DFT results

| compound | case | method | remark | quartet-state electronic energy with respect to the sextet state [eV] |
|---|---|---|---|---|
| gaseous MnCp(CO)(N2)⁺ | sextet, cation of: carbonyl(cyclopentadienyl)(dinitrogen)manganese | ωB97M-V//ωB97X-D3(BJ) | a ground state's spin is unsure | 0.19 |